Computed values

We ran PBEsol on a (001)-oriented Cu2ZrTe3 surface in C2/m, #12 (21.4 Å thin film) and found that its E_vac − E_F is 4.21 eV. We ran r2SCAN on a (001)-oriented HfZr5In6 surface in Immm, #71 (6.6 Å thin film) and found that its E_vac − E_F is 3.93 eV. When a (110)-oriented TiTa4Mn5 surface in P4/mmm, #123 (6.4 Å thin film) is calculated with PBEsol, the E_vac − E_F is 4.73 eV. When the (10-11) surface of Pt3Zn2 in R-3m (7.3 Å film) is calculated with LDA, the E_vac − E_F is 5.01 eV. We ran HISS on a (10-11)-oriented Au3Ag2Sn3 surface in P63/mcm, #193 (11.2 Å thin film) and found that its E_vac − E_F is 4.54 eV. We ran r2SCAN on a (11-20)-oriented SrRuGe3 surface in P63/mmc, #194 (9.2 Å thin film) and found that its E_vac − E_F is 4.08 eV. When a (010)-oriented Ba3Ag2Sn2 surface in C2/m, #12 (12.4 Å thin film) is calculated with AM05, the E_vac − E_F is 1.83 eV. When the (11-20) surface of Zr2Pd3NiAl2 in P3m1 (8.4 Å film) is calculated with PBEsol, the E_vac − E_F is 4.37 eV. When the (100) surface of TiNiSi2 in P4/nmm (10.7 Å film) is calculated with LDA, the E_vac − E_F is 4.68 eV. When a (001)-oriented Rb surface in I4/mmm, #139 (16.0 Å thin film) is calculated with MS1, the E_vac − E_F is 2.04 eV. Experiment gives Rb (bcc, Im-3m) a work function of 2.261 eV (298 K). When a (110)-oriented Sc4FeZn3 surface in P4/mmm, #123 (9.1 Å thin film) is calculated with r2SCAN (remark: doubtful), the E_vac − E_F is 3.69 eV. We ran v2-sregTM on a (100)-oriented Ca5LaN4 surface in C2/m, #12 (22.7 Å thin film) and found that its E_vac − E_F is 3.18 eV. When a (110)-oriented MgYCu2 surface in Fm-3m, #225 (11.6 Å thin film) is calculated with MGGAC, the E_vac − E_F is 3.28 eV. We ran HSE12 on the (11-20) surface of Ti2Ru4PtAl3 in R3m (4.3 Å film) and found that its E_vac − E_F is 4.61 eV. When a (001)-oriented CrRu2 surface in C2/m, #12 (6.0 Å thin film) is calculated with BEEF-vdW, the E_vac − E_F is 5.03 eV. When a (001)-oriented Y2AgSe surface in Cmcm, #63 (4.1 Å thin film) is calculated with BLYP, the E_vac − E_F is 3.00 eV.